Computed values

harmonic transition-state theory on r2SCAN+rVV10//rev-vdW-DF2 predicts that the Mo(CH3)Br3 + H → MoBr3 + CH4 reaction with all species adsorbed on Mo(110) (remark: the same calculation in rev-vdW-DF2 missed its lab check on barriers; the path may rise further; only an estimate, as no saddle converged; a reactant or product has no intact minimum) has a log10 of the forward rate constant in s⁻¹ (200 °C, per site at unit coverages) of 1.5, a log10 of the forward rate constant in s⁻¹ (300 °C, per site at unit coverages) of 3.7 and a log10 of the forward rate constant in s⁻¹ (400 °C, per site at unit coverages) of 5.2.
harmonic transition-state theory on rev-vdW-DF2 predicts that the reaction Ru(acac)3* → Ru(CH3C(O)CHC(CH2)O)(acac)2* + H* on Ru(0001) precovered with 7.5 H per nm² (1.59 nm² cell, acac: acetylacetonate) (remark: this method missed its lab check on clean surfaces' barriers; may be too fast, as any rise to the separated fragments isn't counted) has a log10 of the forward rate constant in s⁻¹ (200 °C) of 12.4, a log10 of the forward rate constant in s⁻¹ (300 °C) of 12.5 and a log10 of the forward rate constant in s⁻¹ (400 °C) of 12.6.